Calculated properties

RPBE//r²SCAN+rVV10 gives the etch step (*Si)3SiH + F2(g) → (*Si)3SiF + HF(g) (F2 replacing H) on Si(111) whose top-layer Si atoms each carry one H (1.15 nm² slab cell) (remark: r2SCAN+rVV10 missed its lab check on barriers; a lower path may exist; no saddle was found) an overall barrier (largest rise from any state to a later one, desorption included) of 0.00 eV.

rev-vdW-DF2 gives C₂H₅* → C₂H₄* + H* on Ru(101̄5) (remark: this method missed its lab check) an activation barrier from the adsorbed reactant of 0.10 eV.

r2SCAN gives an O atom (bonded to 3 In; 3.66 Å from the defect) at an O vacancy holding two H (charge 0; as two H on metals; the missing O was bonded to 2 In and 2 Zn; nearest metals In at 2.1 Å, Zn at 2.2 Å, Zn at 2.3 Å, In at 2.3 Å and Zn at 3.3 Å) in amorphous In-Zn oxide (In:Zn = 2:1) (remark: not checked against measurements; a learned potential made the glass; with the core hole its sign may differ) an initial-state O 1s binding-energy shift (relative to its element's mean in the defect-free film) of -0.18 eV and an initial-state O 1s binding-energy shift (relative to the same atom without the defect) of 0.03 eV.

HSE06 on r²SCAN geometries predicts that a Zn atom (bonded to 4 O; 4.00 Å from the defect) at an O vacancy (charge 0; the missing O was bonded to 2 In and 1 Ga; nearest metals Ga at 1.2 Å, In at 1.8 Å, In at 2.6 Å, Ga at 3.3 Å and Zn at 3.6 Å) in amorphous InGaZnO₄ with a low mass density of 5.53 g cm⁻³ (remark: such values missed their lab check; a learned potential made the glass) has a quadrupole coupling C_Q of ⁶⁷Zn of 35.9 MHz.